According to rev-vdW-DF2//r2SCAN+rVV10, the reaction N-H* + InEt3 → N-InEt2* + C2H6 (first ligand exchange) on (0001)-oriented beta-Si3N4 with surface concentrations of 6.0 NH2/nm2 and 6.0 NH/nm2 (slab area 1.50 nm² per cell) (remark: r2SCAN+rVV10 missed its lab check on barriers) has an intrinsic activation energy (adsorbed state to transition state) of 1.23 eV, a ΔE‡ relative to separated reactants of 0.18 eV, a ΔE‡_rev (adsorbed products → TS) of 1.34 eV and an overall barrier height including desorption, max(E_j − E_i) over all states i and later states j of 1.23 eV.

At the HSE06 on r2SCAN geometries level, an O atom (bonded to 4 Zn; 3.60 Å from the defect) at interstitial H (charge -1; as H on metal; nearest metals Zn at 1.6 Å, Ga at 1.7 Å, Ga at 3.1 Å, Zn at 3.2 Å and Zn at 3.4 Å) in a-GaZnO (Ga:Zn = 1:5) (remark: such values missed their lab check; a learned potential made the glass; usually not the lowest form at this charge) shows a ¹⁷O quadrupolar coupling constant C_Q of -2.40 MHz.

According to r²SCAN, an O atom (bonded to 3 Ga; 3.68 Å from the defect) at interstitial H (charge -1; as a hydroxyl; nearest metals Ga at 2.4 Å, Ga at 2.5 Å, Ga at 2.5 Å, In at 2.9 Å and Ga at 3.2 Å) in a-InGaO (In:Ga = 1:2) (remark: such values missed their lab check; a learned potential made the glass; metals trap two of the electrons, and in HSE06 such forms are almost never as stable as charge +1) has a ¹⁷O quadrupolar coupling constant C_Q of 5.23 MHz and an EFG asymmetry parameter η of 0.30.

According to DD-r2SCAN + one-dimensional multiphonon theory with HSE06 coupling, W on In's site next to interstitial O in InGaZnO4 (P2/m) (with its cations ordered, on the In site with 6 O neighbours at a mean 2.19 Å, net spin 1 μB at charge +2 and 0 μB at charge +1, in a metastable form at charge +1) (remark: one charge is never the lowest (negative U); from an extrapolated curve; other routes probably dominate; such values missed their lab check badly, and real capture can be far faster) has a direct multiphonon-emission cross section for valence-band hole capture at 300 K, q = +1 of 7.8e-20 cm².

According to rev-vdW-DF2, 1-dimethylamino-2-propoxide ligand loss from Al(C2H5)2(dmap)* on Al-terminated Ni2Al3(10-11), leaving Al(C2H5)2* and dmap* on the surface (dmap: 1-dimethylamino-2-propoxide) (remark: this method puts whole depositions too far uphill) has an energy of reaction with all species adsorbed separately of -0.16 eV.

According to binary-encounter-Bethe (BEB) theory on G0W0 levels//ωB97X-D3(BJ), gaseous CaI (name: calcium monoiodide) (remark: not checked against measurements) has a Maxwellian electron-impact ionization rate coefficient at T_e = 2 eV of 2.7e-15 m³/s, a Maxwellian electron-impact ionization rate coefficient at T_e = 3 eV of 1.2e-14 m³/s, a Maxwellian electron-impact ionization rate coefficient at T_e = 5 eV of 4.3e-14 m³/s and a Maxwellian electron-impact ionization rate coefficient at T_e = 10 eV of 1.4e-13 m³/s.

At the r²SCAN level, Ag at the coincidence-site-lattice interface Ru(0001)/bcc Ta(110) (one impurity atom per 0.76 nm², near-coincidence match of 6:5 surface cells, in-plane rotation 19.5°, misfit accommodated by straining the tantalum 0.2% and -1.8%) (remark: this method missed its lab check; an idealized interface, with no sites tried inside the Ta; the conductor would break within itself first) shows a free-surface minus interface segregation energy per solute atom (Rice-Wang, negative = embrittling), with the solute on the Ta fracture surface of -1.75 eV and a change in work of separation per area for cleavage that leaves the solute on tantalum of -0.37 J/m2.

According to rev-vdW-DF2, the reaction CH3CH2OH* + I* → CH3CH2O* + HI* on Mo(110) precovered with 5.3 I per nm² (1.12 nm² cell) (remark: the layer rearranges into a higher form than its reference, and a lower one may exist) has a stretched O-H bond length in the TS geometry (bond breaking) of 2.21 Å, a d_TS(H-I), forming bond of 1.66 Å, an abs(ν_imag) at the TS, rigid slab of 271 1/cm, a q_Bader(ads) at the TS of -0.62 e and a zero-point energy correction to the forward activation energy of -0.15 eV.

At the r²SCAN level, an O atom (bonded to 2 Ga and 1 Zn; 3.15 Å from the defect) at an O vacancy (charge +2; the missing O was bonded to 3 Ga; nearest metals Ga at 1.8 Å, Ga at 1.8 Å, Ga at 2.3 Å, Zn at 3.3 Å and Zn at 3.4 Å) in a-GaZnO (Ga:Zn = 1:1) (remark: not checked against measurements; a learned potential made the glass; includes a lasting rearrangement of the glass; without the cell's charged background, about 0.2 eV higher per unit of positive charge; with the core hole its sign may differ) shows a ΔE_B(O 1s, initial state) with respect to the pristine-film O average of 0.09 eV and an initial-state O 1s core-level shift (CLS) from the same atom's binding energy in the pristine structure of 0.31 eV.

At the r2SCAN-D4//ωB97X-D3(BJ) level, the product complex of the gas-phase ligand exchange Ta(CH3)3I2 + Al(CH3)3 → Ta(CH3)4I + Al(CH3)2I (singlet) (remark: not checked against measurements) shows a ΔH(298 K) relative to separated reactants of -52.1 kJ/mol.

According to r2SCAN ΔSCF on r2SCAN+rVV10 geometries, a surface Al atom (bonded to 3 N; 2.1 Å below the adsorbate-free surface's top heavy atom) beside reacted InMe3 (split into C2H6In (on Al and F) and CH3 (on Al)) on AlN(0001) with 75% F coverage relative to the top-layer Al sites (surface concentration Γ = 1.00 nm⁻²) (remark: its lab check passed, but had no case like this; the slab has an unscreened polarization field; the slab's own field lowers the top's lines by roughly 0.55 eV against the substrate's; its calibration, in a metal, may not carry over; other products may be lower) has an Al 2p3/2 BE (vs. E_vac of the adsorbate-free surface, one-point calibration to experiment) of 80.66 eV.

At the r²SCAN level, a substitutional vanadium impurity at the Si site next to a substitutional Mg impurity at the Si site in 4H-silicon carbide (4H polytype, charge -1, Cs symmetry, atom: the defect's Mg, with 4 C as neighbours) (remark: the structure may be metastable in r2SCAN) shows a highest local vibrational mode (LVM) frequency with only this atom allowed to move of 418 1/cm, a ν̃_E (intermediate-stiffness axis, all other atoms fixed) of 390 1/cm and an Einstein wavenumber along the softest principal axis (all other atoms fixed) of 371 1/cm.